crystal & space group & system & functional & remark & formation enthalpy [eV/atom] \\
\hline
monoclinic Co$_2$TeS$_2$O$_8$ & C2/c, No. 15 & - & PBE+U & - & -1.49 \\
orthorhombic ZrAl$_2$MgO$_6$ & Pmma, No. 51 & Pmma-ordered, unlike-pair fraction 67% & PBE & doubtful: it includes the strain energy of another functional's geometry & -2.92 \\
LaLuAl2O6 & I-42m & - & r2SCAN & doubtful: it includes the strain energy of another functional's geometry & -3.65 \\
ThPtSn & F-43m & - & LDA & doubtful: it includes the strain energy of another functional's geometry & -1.06 \\